Computed values

crystal  space group  theory  density [g/cm³]  energy above competing phases [meV/atom]  cohesive energy [eV/atom]  states at Fermi level [per eV per atom]
Bi4Rh4Sb3Sn  P1, no. 1  r²SCAN+rVV10  10.32  28  4.13  0.33